Calculated properties

α-cristobalite SiO2(101) with a single-silanol density of 4.9 nm⁻², band of the rock of CH3 bonded to N (mixed with the antisymmetric deformation of CH3 bonded to N; the highest in wavenumber of 3 such; 3 modes per cell) at the reacting site after the step Mg-O-H* + Hf(NMe2)4 → Mg-O-Hf(NMe2)3* + HNMe2 (earlier: MgCp2 binds at O-H and loses Cp as CpH, then H2O replaces the grafted group's Cp with OH, releasing CpH), simulation cell of 1.6 nm² / rev-vdW-DF2 (remark: not checked against measurements; the product may have lower forms) / per-cell infrared absorption intensity for light polarized normal to the surface 23 km/mol